Simulation summary

Crystal & Space group & Case & Method & Remark & Result \\
\hline
ordered BiTe0.5Se0.5 & P3m1 & - & DFT-HSE06 & doubtful: the step to a band edge, which was taken from another method's bands, may not hold here & calculated minimum direct band gap 0.161 eV \\
SnSSe & - & two-dimensional structure & DFT-PBEsol & - & lattice parameter a 3.722 Å; b 6.434 Å; average nearest-neighbor distance ⟨dNN⟩ 2.612 Å; vertical height h between the lowest and highest atoms 3.218 Å \\
AlGaSe3 & C2/m & - & DFT-PBE & - & heat of formation -0.6 eV per atom \\
Cs2InScH6 & Fm-3m & - & MACE-MPA-0 (machine-learned potential) & - & bulk modulus B 26 GPa \\
C15 CaNi2 & Fd-3m & at 1.5 GPa & MACE-MPA-0 (machine-learned potential) & - & average volume per atom 15 Å³/atom \\
Pb2OS & R-3m & - & WC & - & average volume per atom 21 Å³/atom \\
NaV3Ni2O8 & Cm & - & PBE+U & - & total magnetic moment per atom 0.1 Bohr magnetons per atom \\
ordered Mg0.75Zn0.25O & Pmm2 & +1.5% biaxial strain in the (010) plane & PET-OMat-S (machine-learned potential) & - & E(ε) − E(0) 3.472 meV atom⁻¹; average in-plane normal stress (+ tensile, − compressive) 3.110 GPa \\